Simulation summary

PdSi2 [P63/mmc]
functional: DFT-PBE
density: 5.876 g/cm³
mean distance to the nearest neighbour: 2.606 Å
lattice constant a: 4.436 Å
lattice constant c: 5.392 Å
mean distance from the Si site to its first shell of neighbours: 2.823 Å